Calculated properties

α-diantimony tritelluride, Br-for-Te substitution, at the 3a Wyckoff position, CN = 6 (Sb), d_avg = 3.17 Å, growth conditions most favourable for incorporation, Δμ(Br) = -1.08 eV, Δμ(Te) = -0.22 eV, zero = pure element
functional: r2SCAN+rVV10 with HSE06 band edges + a hydrogenic model with r2SCAN's band mass
remark: an unsure finite-size correction; not checked against measurements
formation energy with Fermi level at valence band top (charge 0): 0.70 eV

near-interfacial N-DB (backed by 2 Si, F added) in the Si₃N₄/Si(001) stack, d_int = 0.4 Å (in a-Si₃N₄, from interface #1)
functional: DFT-HSE06
remark: one site in one model; its depth differs with its charge
net spin moment (charge state 0): 0.00 μB
length of the F atom's shortest bond, to N (charge state 0): 1.425 Å
intrinsic atomic orbital (IAO) charge of the F atom (charge state 0): -0.24 e

tetragonal NbAl₃ (niobium trialuminide) in I4/mmm, vacancy-assisted Sc migration, on the Al sublattice, in a pair with one Al vacancy
functional: RPBE on r2SCAN geometries
remark: not checked against measurements; activation energies built on it missed their lab check
migration barrier (within the (001) plane): 1.15 eV
upper bound on the migration barrier (in all three dimensions): 1.60 eV
top of the highest hop in which the guest moves (above the lowest guest-vacancy pair): 0.28 eV

amorphous HfO₂ bearing 6.7 OH groups per square nanometer, Cl atom (bonded to Hf of the surface) of reacted WCl6 (split into Cl5W (on Hf and O) and Cl (on Hf)), adsorption density 0.84 nm⁻²
functional: PBEsol ΔSCF on r2SCAN+rVV10 geometries
remark: its lab check passed, but had no case like this; one small patch, and a learned potential made the glass; other products may be lower
core-level Cl 2p3/2 binding energy (from the vacuum level of the adsorbate-free surface, calibrated to one measured line): 202.62 eV